Computed values

1. interstitial H near the a-Al2O3/a-Si3N4 interface, on the a-Al2O3 side, 4.6 Å from interface 1, bonds: 1 O at charge +1, 1 Al at charge -1: HISS (remark: one site in one model; shallow levels aren't counted; its depth differs with its charge) stable charge with the Fermi level at the VBM of amorphous Si3N4 1 e, stable charge with the Fermi level at the CBM of amorphous Si3N4 -1 e
2. O vacancy near the interface of SiO2 on Si3N4 (model 2), d = 1.3 Å from interface 1 into a-SiO2, local coordination 2 × Si: HSE06 (remark: one site in one model; shallow levels aren't counted; includes a wider rearrangement of the stack) stable charge with the Fermi level at the VBM of amorphous Si3N4 0.00 e, stable charge with the Fermi level at the CBM of amorphous Si3N4 -2 e